Q: What does ωB97X-D3(BJ) give for the gas-phase silylation TS for RuCl₄ + SiH₂Cl₂ → Ru(SiHCl₂)Cl₃ + HCl (along the singlet reaction coordinate)?
A: The Mayer bond order of the additional Cl–Si bond between the two reactants is 0.14 and the net Hirshfeld charge on the first reactant moiety is -0.26 e.